formula; space group; functional; result
GeBr2F10; P21/c, monoclinic; r²SCAN+rVV10; "unsigned quadrupole coupling constant (QCC) of Br 1179 MHz; frequency of the uppermost Br NQR line 591 MHz"
Y3P2Te; P63/mmc, hexagonal; r²SCAN+rVV10; "CIE 1976 lightness 59; CIELAB a* 2; CIELAB b* -6; chroma (C*ab) 6"
SrCuSn; Imm2, orthorhombic; r²SCAN; "NN Cu–Sn separation 2.72 Å; NN Sr–Cu separation 3.18 Å; NN Sr–Sn separation 3.28 Å"
SrPt; Pnma, orthorhombic; r²SCAN; "ħω_p 0.79 eV; r.m.s. Fermi speed 2.81 ×10⁵ m/s; ρλ 263 ×10⁻¹⁶ Ω m²; smallest intraband plasma frequency 0.76 eV; largest principal value of ωp 0.81 eV; product of bulk resistivity and mean free path (ρ0λ) along the optimal axis 208 ×10⁻¹⁶ Ω m²"